Calculated properties

LDA gives calcium metavanadate (CaV$_{2}$O$_{6}$) (space group C2/m) (-1% [010] uniaxial strain) a hole effective mass (harmonic mean over directions) of 3.210 m_0. r2SCAN+D3(BJ) gives Ga$_{7}$AlTe$_{3}$Se$_{5}$ (space group P3m1) (biaxial ε$_{∥}$ = -1.5%, (0001) plane) a hole effective mass (harmonic mean over directions) of 0.290 m_0, an energy difference ΔE with respect to the unstrained lattice of 4.455 meV/atom and a mean in-plane stress (negative in compression) of -1.773 GPa. PBEsol predicts that Ca$_{2}$Hf$_{2}$ZrO$_{8}$ (space group C2/m) (remark: doubtful) has a hole effective mass (harmonic mean over directions) of 2.117 m_0. LDA predicts that InGaB$_{2}$As$_{4}$ (space group Cm) (remark: doubtful: the gap is so narrow that the bands may be inverted) has a hole effective mass (harmonic mean over directions) of 0.136 m_0. r2SCAN gives Mg$_{4}$Mo$_{3}$WN$_{8}$ (space group Imm2) a hole effective mass (harmonic mean over directions) of 0.410 m_0. HSE06+D3(BJ) predicts that C$_{4}$H$_{6}$I$_{2}$N$_{2}$Zn (space group Cmcm) (remark: doubtful) has a hole effective mass (harmonic mean over directions) of 1.177 m_0. GLLB-SC predicts that silica (SiO$_{2}$) (space group P1) (remark: doubtful) has a hole effective mass (harmonic mean over directions) of 5.095 m_0. rev-vdW-DF2 predicts that SnZnSe2 (space group P63mc) has a hole effective mass (harmonic mean over directions) of 0.366 m_0. GLLB-SC gives zinc-blende beryllium telluride (ε = +2.4% along [110], all other strain components zero) a hole effective mass (harmonic mean over directions) of 0.307 m_0. SCAN predicts that BeZn5Se2Te4 (space group P3m1) has a hole effective mass (harmonic mean over directions) of 0.294 m_0. HSE06 gives NiAs-type barium oxide (under biaxial strain of -3% in the (10-10) plane, other dimensions fixed) (remark: doubtful: two programs disagree under PBEsol) a hole effective mass (harmonic mean over directions) of 0.866 m_0. TASK predicts that Na$_{3}$BrI$_{2}$ (space group Imm2) (remark: doubtful) has a hole effective mass (harmonic mean over directions) of 2.330 m_0.